Computed values

At the AM05 level, B2 RhAl (uniaxial strain ∥ [110]: +2%) shows a cell volume per atom of 13 Å³/atom.
At the r2SCAN+D3(BJ) level, Na2InYI6 (R3) shows a cell volume per atom of 40 Å³/atom.
At the r2SCAN level, monoclinic In₂Al₄AsPSb₄ (No. 8) shows a cell volume per atom of 29 Å³/atom.
According to HSE06+D3, rhombohedral Ta₂W₂O₁₁ (No. 166) has a cell volume per atom of 16 Å³/atom.
At the rVV10 level, InSbSe3 (Cm) shows a cell volume per atom of 27 Å³/atom.
According to WC, rhombohedral Mg₂SSe (No. 166) (pressure: 5 GPa) has a cell volume per atom of 18 Å³/atom.
According to HSE06, tetragonal CuPd₂In₃ (No. 123) has a cell volume per atom of 17 Å³/atom.
According to r2SCAN, triclinic Cd₂Mg₃ZnS₆ (No. 1) has a cell volume per atom of 23 Å³/atom.
According to HSE06, orthorhombic MgHg₂Se₂Te (No. 44) has a cell volume per atom of 30 Å³/atom.
At the LDA level, rhombohedral Ga₃In₂As₄Sb (No. 160) shows a cell volume per atom of 26 Å³/atom.
According to HSE06, monoclinic Ta₄Pt (No. 12) has a cell volume per atom of 17 Å³/atom.
According to MACE-MPA-0 (machine-learned potential), tetragonal Rh₂Al₃ (No. 139) has a cell volume per atom of 14 Å³/atom.